Simulation summary

Compound; Symmetry; Case; Functional; Remark; Isotropic ¹⁷⁷Hf hyperfine coupling a [MHz]; Axial ¹⁷⁷Hf hyperfine coupling b (A∥ = a + 2b) [MHz]
o-hafnium oxide; Pca21; Sc_Hf-Ta_Hf complex, charge -1, spin 1/2, about C1 symmetry, nucleus: Hf with 7 O at 2.04 to 2.25 Å, 3.51 Å from the atom with the most spin; r2SCAN on HSE06 geometries; "hardly checked against measurements for such a metal; the electron may be partly the host's own; the isotropic part lacks core polarization"; 8.11; -0.27